DFT results

crystal, symmetry, case, theory, remark, result
rhombohedral SrSnSe2, #166, -, DFT-r2SCAN, -, lowest zone-center optical phonon frequency (negative if imaginary) 38.37 cm⁻¹
orthorhombic Cs2PtCl2Br2, #25, -, DFT-r2SCAN, -, lowest zone-center optical phonon frequency (negative if imaginary) 51.13 cm⁻¹; mean clamped-ion dielectric constant 2.654; long-wavelength index of refraction (isotropic average) 1.629
In4AlPSb4, R3m, -, PET-OMAD-S (machine-learned potential), -, lowest zone-center optical phonon frequency (negative if imaginary) 27.60 cm⁻¹
trigonal PdInNiSn2, #156, -, DFT-PBEsol, -, lowest zone-center optical phonon frequency (negative if imaginary) 64.04 cm⁻¹
AlAsO4, Cmmm, -, PET-MAD-S 1.6+D3(BJ) (machine-learned potential), -, lowest zone-center optical phonon frequency (negative if imaginary) 182.1 cm⁻¹; average κL at 300 K 50.58 W/mK; average κL at 300 K (isotopically pure) 50.69 W/mK
trigonal PtPdTe3S, #156, -, rVV10, -, lowest zone-center optical phonon frequency (negative if imaginary) 37.39 cm⁻¹
zinc-blende cupric oxide, -, "ε_[110] = -1.2%, uniaxial", HISS, "doubtful: the cells may differ in a second way, such as a distortion that only some of them made, so their differences needn't come from the stated change", lowest zone-center optical phonon frequency (negative if imaginary) -122.6 cm⁻¹
TaNbP2, Pmm2, +1.5% biaxial strain in the (010) plane, DFT-r2SCAN, -, lowest zone-center optical phonon frequency (negative if imaginary) 82.16 cm⁻¹
tetragonal ordered In2Sb0.5P0.5Bi, #82, "(001)-plane biaxial strain: +3%, cell clamped out of plane", DFT-r2SCAN, -, lowest zone-center optical phonon frequency (negative if imaginary) 37.45 cm⁻¹
orthorhombic ScYN2, #59, -, PET-OMAD-S (machine-learned potential), -, lowest zone-center optical phonon frequency (negative if imaginary) 147.3 cm⁻¹; average κL at 300 K 9.956 W/mK; average κL at 300 K (isotopically pure) 9.957 W/mK
Ti3O, R-3c, -, MACE-MPA-0 (machine-learned potential), -, lowest zone-center optical phonon frequency (negative if imaginary) 96.69 cm⁻¹
monoclinic methane, #15, at 4 GPa, HSE06+D3, -, lowest zone-center optical phonon frequency (negative if imaginary) 113.2 cm⁻¹